Calculated properties

Compound & Case & Functional & Remark & Result \\
\hline
clean amorphous InGaZnO$_{4}$ surface & etch step F2(g) → F (on 1 O) + F (on 2 Zn) (F2 breaking its F-F bond), 1.16 nm² supercell & r2SCAN+rVV10 & not checked against measurements; a lower product lies off this path; one patch of a glass that a learned potential made & reaction energy (from the separated reactants to the product) -2.69 eV \\
Ge(111) with one Br on each top Ge atom & etch step (*Ge)2GeBr2 + HF(g) → (*Ge)GeBr2F + *GeH (HF breaking the Ge-Ge back bond; once the site has reacted with 1 Br2), surface unit cell of 1.25 nm² & RPBE//r2SCAN+rVV10 & not checked against measurements; an adsorbed atom starts beneath the surface; includes the strain of a crowded layer & reaction energy (from the separated reactants to the product, at the best site found) 0.17 eV \\